DFT results

[r2SCAN+rVV10] AlN(0001) surface terminated by NH2 on three quarters of the top Al and by NH3 on the remaining quarter, inhibitor layer of butylphosphonic acid (bound by BuPO3H2 → PC4H10O3* + H*), supercell area 1.00 nm², surface density 1.0 molecules per nm² (remark: the polar slab has an unscreened field; this layer may not form): mean Bader (QTAIM) charge of a molecule's largest adsorbed fragment = -0.83 e, change in the cell's dipole moment from the uninhibited surface (positive if its positive end points outward) = -0.39 e Å